Calculated properties

r2SCAN+rVV10 run on BrF3 [Cmc21] finished: hole mass (along c) = 1.6 m_e, hole mass (along a) = 2.1 m_e, hole mass (along b) = 2.2 m_e